Calculated properties

ZnBe2I4Cl2 [Ibam] | r2SCAN+rVV10 | larger of the average electron and hole effective masses: 1.48 m_0 | ⟨m*⟩(heavier carrier)/⟨m*⟩(lighter carrier): 1.26
Li2HfI6 [R-3] | r2SCAN+rVV10 | larger of the average electron and hole effective masses: 2.13 m_0 | ⟨m*⟩(heavier carrier)/⟨m*⟩(lighter carrier): 1.88
perovskite barium zirconium trisulfide [Pnma] | r2SCAN+rVV10 | larger of the average electron and hole effective masses: 1.69 m_0
PtYI [R3̄m] | r2SCAN+rVV10 | larger of the average electron and hole effective masses: 1.76 m_0
cesium hexaiodohafnate [P3̄m1] | r2SCAN+rVV10 | larger of the average electron and hole effective masses: 1.92 m_0 | ⟨m*⟩(heavier carrier)/⟨m*⟩(lighter carrier): 1.35
RbI₂Cl [R3m] | r2SCAN+rVV10 | larger of the average electron and hole effective masses: 1.41 m_0 | ⟨m*⟩(heavier carrier)/⟨m*⟩(lighter carrier): 1.40
Ba5Au2O8 [I4/mmm] | r²SCAN | larger of the average electron and hole effective masses: 2.06 m_0
Sr3Sc2O5I2 [I213] | r2SCAN+rVV10 | larger of the average electron and hole effective masses: 2.15 m_0 | ⟨m*⟩(heavier carrier)/⟨m*⟩(lighter carrier): 5.38